AgAuV₂O₆ (Cmcm) / r2SCAN+U / atomic volume: 16.3 Å³ per atom